Task: estimate the r²SCAN with a full core hole result for an O atom (neighbours Zn at 2.04 Å (which has 5 O), In at 2.08 Å (5 O), In at 2.14 Å (6 O), Zn at 2.22 Å (5 O)) in amorphous In-Zn oxide (In:Zn = 2:1) (defect-free, quenched sample 1, 1 eV broadening, energy scale calibrated to ZnO's measured peak) (remark: not checked against measurements; a learned potential made the glass).
Answer: peak absorption cross section at the oxygen K edge (1st peak out of 5) 0.70 Mb, cross section at the 2nd of 5 maxima in the O K-edge NEXAFS 0.88 Mb, absolute height of the 3rd of 5 oxygen K-edge absorption peaks 0.69 Mb, O K-edge XAS peak cross-section (peak 4 of 5) 0.58 Mb and O K-edge XAS peak cross-section (peak 5 of 5) 0.42 Mb

Q: What does r²SCAN on HSE06 geometries give for F_O–F_O in HfSiO4 in I41/amd, No. 141 (charge +1, spin 1/2, about C2 symmetry, nucleus: O with 1 Si at 1.63 Å and 2 Hf at 2.12 to 2.26 Å, 3.49 Å from the atom with the most spin, mean of 2 alike) (remark: this charge is never the stable one; in a test radical the isotropic part was over 25% off the all-electron value)?
A: The isotropic ¹⁷O HFCC is -1.39 MHz and the axial component of the ¹⁷O hyperfine tensor, (A∥ − A_iso)/2 is -0.60 MHz.

Task: estimate the HSE06 at r²SCAN's lattice result for Si_Hf–O_i in ferroelectric orthorhombic HfO2 (charge -2, at a 3-fold site of O, C1 symmetry, local vibrational mode: the 2nd highest of 3 found about its light atoms, mostly of atoms other than the defect's Si and O) (remark: its lab check passed, but had no case like this; may lie within the host's longitudinal optical band).
Answer: ω_harm 831 cm-1

Q: What does HSE06 on r²SCAN geometries give for In2O3 (Ia-3) doped on In sites at an atomic ratio B/(B + In) = 6.25% (1.9×10²¹ cm⁻³) (periodic array of neutral dopants, site beside 6 O, at the undoped r2SCAN lattice, site symmetry 1, no spin-orbit coupling) (remark: this method missed its lab check; another form is close in energy, and other methods may prefer it; other states lie between the host-like edges)?
A: The calculated Δ(EC − EV) on doping for the host-like band edges is 0.031 eV.

Q: What does HSE06-D3(BJ)//r²SCAN+rVV10 give for the reaction O-H* + InMe3 → O-InMe2* + CH4 (first ligand exchange) on GaN(0001), with OH on three in four of the top Ga atoms and H2O on the rest (1.05 nm² cell) (remark: r2SCAN+rVV10 missed its lab check on barriers; other bonds change too; the polar slab has an unscreened field)?
A: The barrier height referenced to the adsorbed state is 0.33 eV, the energy of the transition state above the separated reactants is -0.65 eV, the reverse barrier from the adsorbed products is 1.67 eV and the overall energy barrier including desorption (largest rise from any state to a later one) is 0.33 eV.

Task: estimate the r²SCAN+rVV10//rev-vdW-DF2 result for the reaction Ti(C6H6)2* → Ti(cyclo[CCHCHCHCHCH])(C6H6)* + H* on Si/Ti-terminated C54-TiSi2(131) (axes a < b < c) (remark: the same calculation in rev-vdW-DF2 missed its lab check; the barrier may be too low, as DFT didn't follow the whole path).
Answer: energy barrier for the surface reaction from the adsorbed initial state 0.60 eV and apparent activation barrier, referenced to the gas-phase reactant -0.88 eV

Q: What does DFT-r2SCAN give for Al-site Sn at the [1-10] symmetric tilt Σ3 (111) grain boundary in CsCl-type NiAl (one solute atom per 0.57 nm²) (remark: not checked against measurements; the fracture surfaces are metastable)?
A: The ΔW_sep per solute atom (Rice-Wang), solute at the most stable site of either fracture surface, negative for embrittlement is -1.28 eV, the change in ideal work of separation per area, solute in its most stable free-surface site on either side is -0.36 J m⁻² and the E(solute at its most stable site on either fracture surface) − E(solute substituted in bulk NiAl) is -2.18 eV.

Q: What does optB88-vdW//rev-vdW-DF2 give for the SiHCl3* → SiHCl2* + Cl* step on Si-terminated t-MoSi2(112) at a (CH3)3CN precoverage of 2.4 nm⁻² (1.65 nm² cell) (remark: not checked against measurements; the layer rearranges into a higher form than its reference, and a lower one may exist)?
A: The reaction energy with each species adsorbed separately is -0.83 eV.

Q: What does LAK on r²SCAN geometries give for an O atom (bonded to 3 In and 1 Zn at 2.03 to 2.24 Å) in amorphous oxide of In and Zn in the atomic ratio 1:2 (defect-free, quenched sample 3) (remark: such values missed their lab check; a learned potential made the glass)?
A: The ¹⁷O C_Q is -2.40 MHz.

Task: estimate the ωB97X-D3(BJ) result for the gas-phase insertion reaction of SiHCl with NbCl5 giving Nb(SiHCl2)Cl4 (remark: an atom bridges the metal and another atom in the product).
Answer: net atomic charge of Nb in the product from Hirshfeld population analysis 0.60 e and net atomic charge of Si in the product from Hirshfeld population analysis 0.19 e

Task: estimate the PBEsol on HSE06 geometries result for Li_Ga–Zr_Ga in β-Ga2O3 in C2/m, No. 12 (charge +1, spin 1, on the Ga site with 4 O at a mean 1.84 Å and the Ga site with 6 O at a mean 2.00 Å, about C1 symmetry, nucleus: Ga with 6 O at 1.92 to 2.09 Å, 2.02 Å from the atom with the most spin).
Answer: ⁶⁹Ga nuclear quadrupole coupling eQV_zz/h 10.8 MHz and Voronoi atomic spin population ρ -0.005 electrons

Task: estimate the HSE06 (partly with r²SCAN force constants) + T-matrix and Boltzmann transport result for C_In in InP (charge -1, C relaxed off the site, no free-carrier scattering, 1e20 defects/cm³) (remark: the same calculation in r2SCAN missed its lab check on dopants that give free carriers; the defect's scattering is probably a little low; rough, as its electronic state depends on the k-points).
Answer: lattice thermal conductivity (T = 300 K, boundary mean free path Λb = 20 nm) 3.24 W/(m K), lattice thermal conductivity (T = 300 K, boundary mean free path Λb = 100 nm) 6.20 W/(m K) and lattice thermal conductivity (T = 300 K, boundary mean free path Λb = 1000 nm) 11.5 W/(m K)

Q: What does DFT-r2SCAN give for an O atom (bonded to 1 In and 2 Ga; 3.67 Å from the defect) at interstitial H (charge -1; as H on metal; nearest metals Ga at 1.8 Å, In at 1.9 Å, Ga at 2.8 Å, Ga at 3.0 Å and Zn at 3.2 Å) in amorphous indium gallium zinc oxide with an atomic ratio of In:Ga:Zn = 1:4:1 (remark: such values missed their lab check; a learned potential made the glass; usually not the lowest form at this charge)?
A: The ¹⁷O C_Q is 5.43 MHz and the η (EFG) is 0.13.

Q: What does PBE0-D3(BJ) on r²SCAN+rVV10 geometries give for the reaction Si-O + H2S → Si-SH + H-O of one molecule with one Si-O bond in organosilicate glass (SiCOH) with 25% of its bridges as Si-CH2-Si (Si32C16O48H32 model) (at one 1.62 Å bond picked as typical, with the attacked Si bonded to 4 O, and the leaving O to 2 Si at an angle of 136° to the bond) (remark: the same calculation in r2SCAN+rVV10 missed its lab check on reaction energies; the glass is a bond-switching model)?
A: The product-state energy with the free molecule plus empty glass as the zero of energy (negative = more stable) is 1.28 eV.

Q: What does RPBE//r²SCAN+rVV10 give for the reaction O-Zr(MeCp)2(OMe)* + NH3 → O-Zr(MeCp)2(NH2)* + MeOH (co-reactant's ligand exchange; following O-H* + Zr(MeCp)2Me(OMe) → O-Zr(MeCp)2(OMe)* + CH4; the grafted Zr is bonded to one O of the surface) on hydroxylated α-cristobalite SiO2(101) (single silanols, 4.9 OH/nm²) (1.63 nm² cell) (remark: r2SCAN+rVV10 missed its lab check on barriers)?
A: The E_act (adsorbed reactants → TS) is 0.74 eV, the ΔETS (vs. separated reactants) is 0.54 eV, the reverse barrier, transition-state energy minus that of an intermediate is 0.45 eV and the overall energy barrier including desorption (largest rise from any state to a subsequent one) is 0.74 eV.

Task: estimate the rev-vdW-DF2 result for H2 adsorbed on a silicon-terminated TaSi2(10-12) slab precovered with 5.2 chlorine atoms per nm² (1.53 nm² cell).
Answer: total net Bader charge summed over the adsorbate atoms -0.01 e, ΔΦ (after minus before adsorption) 0.00 eV and ω_max of the adsorbate (harmonic) 4269 cm-1

Task: estimate the rev-vdW-DF2 result for the band of the antisymmetric C-H stretch of CH3 bonded to N (the highest in wavenumber of 3 such; one mode per cell) at the reacting site after the step SiMe3(NMe2) → SiMe3* + NMe2* on adsorbate-free β-Si3N4(0001) surface (1.5 nm² cell) (remark: such values missed their lab check in r2SCAN+rVV10; the product may have lower forms).
Answer: harmonic vibrational wavenumber ν̃ 3054 cm-1

Task: estimate the r²SCAN on HSE06 geometries result for Al_Hf–Ti_Hf in ordered Hf0.5Zr0.5O2 in Pc, No. 7 (polar orthorhombic phase, Hf and Zr in alternate (001) planes, charge 0, spin 1/2, about C1 symmetry, nucleus: O with 1 Al at 1.87 Å, 1 Zr at 2.25 Å and 1 Ti at 2.71 Å, with the most spin) (remark: a lower, rearranged state exists; in a test radical the isotropic part was over 25% off the all-electron value).
Answer: isotropic ¹⁷O HFCC -89.2 MHz and axial component of the ¹⁷O hyperfine tensor, (A∥ − A_iso)/2 -107 MHz

Task: estimate the PBE0-D3(BJ)/SMD//B3LYP-D4 result for hydrolytic Ge–O scission in aqueous acid (H3O⁺) of the Ge(OH)F2-OSiH3 cluster representing the oxide of SiGe (3 further explicit waters, etchant at 1 mol/L, associative path) (remark: this method missed its lab check; probably too high, as the hydronium must stay beside the bond).
Answer: relative free energy ΔG of the adduct INT3 at 25 °C with the separated reactants as reference 34.1 kJ mol⁻¹, ΔG(TS4) vs. separated reactants (Ge–O cleavage, 25 °C) 48.7 kJ mol⁻¹ and Gibbs free energy change from the separated reactants to the product complex at 25 °C 36.5 kJ mol⁻¹

Q: What does optB88-vdW//rev-vdW-DF2 give for Co/Si-terminated CoSi2(110): SiClOC(CH3)(CHC(CH3)(O))* -> SiOC(CH3)(CHC(CH3)(O))* + Cl* (remark: not checked against measurements)?
A: The reaction energy with each species adsorbed separately is 0.63 eV.

Q: What does DFT-r2SCAN give for NiSi2 in Fm-3m, No. 225 (fluorite-type structure, in shear on (111) along [11-2], other stresses relaxed)?
A: The smallest silicon–silicon separation at maximum stress between atoms that were neighbours at zero strain is 2.34 Å, the length of the longest original Si–Si bond at the stress maximum is 2.99 Å, the shortest Ni–Si bond length at peak stress among bonds present in the unstrained crystal is 2.3 Å and the d_max(Ni–Si) at peak stress over pairs that are neighbors at zero strain is 2.47 Å.

Task: estimate the PBE0-D3(BJ)/SMD//B3LYP-D4 result for Si(SiH3)2(OH)-H + HF2⁻ + NH4⁺ (aq), Si-H bond cleavage (Si cluster) (3 further explicit waters, etchant at 1 mol/L, its parts already together, associative path) (remark: this method missed its lab check).
Answer: largest free energy barrier at 25 °C measured from the reactants or any preceding minimum 61.4 kJ mol⁻¹ and decadic logarithm of the Eyring–Polanyi rate per bond in s⁻¹ at 25 °C with the pre-formed etchant complex at 1 mol dm⁻³ 2.0

Q: What does DD-PBE0 on HSE06 geometries give for Mn on C's site in cubic diamond (C) (charge +1, spin 1, about C3v symmetry, nucleus: C with 4 C at 1.54 to 1.55 Å, 2.97 Å from the atom with the most spin, mean of 12 alike)?
A: The isotropic ¹³C hyperfine coupling constant is -0.97 MHz, the dipolar part of the ¹³C hyperfine interaction, (A∥ − A_iso)/2 is 0.85 MHz and the Voronoi atomic spin population ρ is -0.002 electrons.

Q: What does DD-PBE0 give for interstitial H in non-crystalline Sn-Zn oxide of metal ratio Sn:Zn = 1:2 (mean over samples) (remark: a learned potential made the glass; not checked against measurements)?
A: The depth of the (+1/-1) level below the conduction band edge with each charge state at its most stable site and only the hydride counted at -1 is -0.42 eV.

Q: What does r²SCAN-D4//ωB97X-D3(BJ) give for the gas-phase dissociation SbCl3(OMe2) → SbCl3 + Me2O (remark: not checked against measurements)?
A: The bond dissociation energy at 0 K is 0.38 eV.

Task: estimate the HSE06 on r²SCAN geometries result for an O atom (bonded to 1 In and 3 Ga; to 1 In and 2 Ga without the defect; 3.43 Å from the defect) at an O vacancy holding one H (charge -1; as H on metal; the missing O was bonded to 1 In, 1 Ga and 1 Zn; nearest metals Ga at 1.7 Å, Zn at 1.7 Å, In at 2.4 Å, Ga at 2.6 Å and In at 2.9 Å) in InGaZnO4 (amorphous) (remark: such values missed their lab check; a learned potential made the glass; it may ionize in a larger cell; metals trap two of the electrons, and in HSE06 such forms are almost never as stable as charge +1; the sign means little, as η is near 1).
Answer: ¹⁷O C_Q 2.93 MHz

Task: estimate the r²SCAN ΔSCF on r²SCAN+rVV10 geometries result for a surface Zr atom (bonded to 6 O and H; 1.3 Å below the adsorbate-free surface's top heavy atom) beside the adsorbed product of the step O-H* + SiH2Cl2 → O-SiH2Cl* + HCl on OH-terminated m-ZrO2(-111) (4.5 bridging OH nm⁻²) (coverage 0.75 per nm²) (remark: its lab check passed, but had no case like this; the product may have lower forms; less sure for a transition metal in a compound).
Answer: Zr 3d5/2 binding energy shift relative to the substrate peak 0.12 eV, ΔBE_initial(Zr 3d5/2) vs. substrate peak 0.07 eV and final-state contribution to the Zr 3d5/2 core-level shift relative to the substrate peak 0.05 eV

Task: estimate the r²SCAN+rVV10//rev-vdW-DF2 result for SiH(CH3)3 adsorbed on the Pt (111) facet (remark: the same calculation in rev-vdW-DF2 missed its lab check).
Answer: energy of adsorption (negative = exothermic) -0.66 eV and formation energy (gas-phase references: CH4, SiH4, H2) 0.08 eV

Q: What does DFT-r2SCAN give for O substituting for N at the Σ7 (21-30) twin boundary in WC-type TaN (substituting for N 2.4 Å from the boundary plane, one solute atom per 0.90 nm²) (remark: not checked against measurements)?
A: The energy change on moving the solute from a substitutional site in bulk TaN to the segregation site is -0.86 eV.

Q: What does rev-vdW-DF2 give for an ordered monolayer of the carboxylic acid C7H5F9O2 (R-COOH → RCOO* + H*, R = 1H,1H,2H,2H-perfluorohexyl, H* on a surface anion) on clean wurtzite ZnO(10-10) (2.98 molecules per nm², 1 per cell) (remark: this kind of calculation missed its lab check)?
A: The monolayer thickness (top atom of the uncoated surface to top atom of the molecules, excluding H) is 8.3 Å.

Q: What does rev-vdW-DF2 give for HCOOH adsorbed on Ru(0001) already carrying 2.9 CH2CHCH2 adsorbates per square nanometre (1.02 nm² cell)?
A: The minimum bond length from adsorbed-species oxygen to surface ruthenium is 2.22 Å, the longest oxygen-carbon bond length in the adsorbate is 1.31 Å, the r(C–H) within the adsorbate is 1.10 Å and the r(O–H) within the adsorbate is 1.05 Å.

Task: estimate the DD-r²SCAN result for C_O in MgO (net spin 1 μB at charge +3 and 2 μB at charge +2, in a metastable form at charge +2) (remark: it has rearranged away from the named sites; one charge is never the lowest (negative U); such barriers missed their lab check, and real ones can be far lower).
Answer: Marcus-theory energy barrier to electron capture, initial charge +3 0.49 eV and ΔEb for h⁺ capture (Marcus), initial charge state +2 1.74 eV